According to PET-MAD-S 1.6 (machine-learned potential), tetragonal As<sub>2</sub>Ru<sub>2</sub>Sr in I4/mmm, no. 139 has a volume of 20 Å³/atom. According to GGA-PBE, MnP-type GeNi ((010) plane strained biaxially by -0.8%) has a D(E) averaged from about 0.2 eV below to about 0.2 eV above E<sub>F</sub> of 0.299 states/eV per atom and a direction-averaged in-plane stress σ<sub>ip</sub> (positive for tension) of -1.341 GPa. According to MACE-MPA-0 (machine-learned potential), trigonal Al<sub>2</sub>CuNi<sub>2</sub> in P3m1, no. 156 has a single-crystal elastic constant C44 of 49.40 GPa, a Poisson's ratio (Hill) of 0.305, a longitudinal acoustic velocity (polycrystalline average) of 5.857 km/s, a transverse wave speed c<sub>T</sub> in a polycrystalline solid of 3.102 km/s and a Debye characteristic temperature from elastic data of 432.8 K. According to PBE+U, monoclinic Cu<sub>5</sub>Gd<sub>3</sub>In<sub>2</sub>Se<sub>8</sub> in Cm, no. 8 has a unit-cell parameter a of 14.42 angstrom, a lattice parameter b of 4.126 angstrom, a lattice constant c of 14.96 angstrom and a lattice parameter β (conventional cell) of 110.2 degrees. At the GGA-PBEsol level, ScBi₂AlO₆ in R3 (+2% biaxial strain parallel to (0001)) shows a volume of 13 Å³/atom. According to Stillinger-Weber (force field), tetragonal ordered CdS<sub>0.5</sub>Te<sub>0.5</sub> in P-4m2, no. 115 ((110) plane strained biaxially by +1%) has a strain energy E<sub>s</sub> of 1.522 meV/atom and a direction-averaged in-plane stress σ<sub>ip</sub> (positive for tension) of 0.826 GPa. At the SevenNet-l3i5 (machine-learned potential) level, monoclinic Cd<sub>5</sub>SSe<sub>5</sub>Zn in Pm, no. 6 ([010] axis strained uniaxially by +1.2%) shows a strain energy E<sub>s</sub> of 0.549 meV/atom and a uniaxial stress (+ tensile, − compressive) of 0.510 GPa. According to GGA-PBEsol, rhombohedral RhRu in R-3m, no. 166 has a D(E) averaged from about 0.2 eV below to about 0.2 eV above E<sub>F</sub> of 1.009 states/eV per atom and an average Fermi velocity of 6.200 10⁵ m/s. According to revPBE, hexagonal CW in P-6m2, no. 187 has a D(E) averaged from about 0.2 eV below to about 0.2 eV above E<sub>F</sub> of 0.142 states/eV per atom. According to GGA-PBEsol, K2PdF4 in I4/mmm (-3% biaxial strain in the (001) plane) has a D(E) averaged from about 0.2 eV below to about 0.2 eV above E<sub>F</sub> of 0.266 states/eV per atom. According to GGA-PBE, hexagonal ordered MgCl<sub>1.5</sub>Br<sub>0.5</sub> in P-6m2, no. 187 has a static ε<sub>r</sub> of 8. According to DFT-LDA, GeSi5 in C2/m (-3% uniaxial strain along [010]) has a unit-cell parameter a of 14.37 angstrom, a lattice parameter b of 3.718 angstrom, a lattice constant c of 9.223 angstrom, a density of 2.987 g cm⁻³, a mean nearest-neighbour (NN) spacing of 2.323 angstrom and a shortest Ge nearest-neighbour distance of 2.345 angstrom. According to Tersoff (force field), a sheet of BN (+1% biaxial strain in its plane) has a strain energy E<sub>s</sub> of 5.967 meV/atom and an avg. in-plane σ<sub>2D</sub> (tension > 0) of 3.452 N/m. At the WC level, orthorhombic FeHSe<sub>2</sub> in Cmcm, no. 63 shows a D(E) averaged from about 0.2 eV below to about 0.2 eV above E<sub>F</sub> of 0.774 states/eV per atom, a spin polarization P close to the Fermi level of -52.92 % and a largest single-site spin moment (m<sub>max</sub>) of 0.896 Bohr magnetons. According to GGA-PBE, rhombohedral BiNaSe<sub>2</sub> in R-3m, no. 166 has a formation enthalpy of -0.7 eV atom⁻¹. At the GGA-PBE level, rhombohedral GeMgN<sub>2</sub> in R3m, no. 160 ((0001) plane strained biaxially by +2%, remaining dimensions unchanged) (remark: without LO-TO splitting) shows a highest Γ-point phonon frequency of 773 1/cm.